Simulation summary

According to OFR2, cubic ZrRu7 (Fm-3m, #225) has a density of states N(E) averaged over approximately E_F ± 0.2 eV of 0.993 states/eV per atom.
At the v2-sregTM level, K2N2Cl (C2/m) (+0.75% uniaxial strain along [100]) shows a density of states N(E) averaged over approximately E_F ± 0.2 eV of 0.530 states/eV per atom.